Task: estimate the DD-RSH-CAM, as a correction to r2SCAN+rVV10 result for a (110)-oriented Al1 O6 Y3 surface in Cmc2$_{1}$, orthorhombic.
Answer: IP (DD-RSH-CAM) 7.02 eV and electron affinity χ calculated with DD-RSH-CAM -0.52 eV

Q: What does DD-RSH-CAM, as a correction to r2SCAN give for a (110)-oriented Mg3 S4 Zn1 surface in P$\bar{4}$3m, cubic (remark: from the mean of two faces 0.3 eV apart)?
A: The IP (DD-RSH-CAM) is 7.76 eV and the electron affinity χ calculated with DD-RSH-CAM is 2.65 eV.

Q: What does DD-RSH-CAM, as a correction to r2SCAN+rVV10 give for a (100)-oriented Be1 Cd3 S4 surface in Pmn2$_{1}$, orthorhombic?
A: The IP (DD-RSH-CAM) is 7.01 eV and the electron affinity χ calculated with DD-RSH-CAM is 3.67 eV.

Q: What does DD-RSH-CAM, as a correction to r2SCAN+rVV10 give for a (01$\bar{1}$2)-oriented F6 Hg1 Sn1 surface in R$\bar{3}$, rhombohedral?
A: The IP (DD-RSH-CAM) is 13.25 eV and the electron affinity χ calculated with DD-RSH-CAM is 5.27 eV.

Q: What does DD-RSH-CAM, as a correction to r2SCAN+rVV10 give for a (110)-oriented Cd1 Mg3 Se4 surface in P$\bar{4}$3m, cubic?
A: The IP (DD-RSH-CAM) is 7.26 eV and the electron affinity χ calculated with DD-RSH-CAM is 3.41 eV.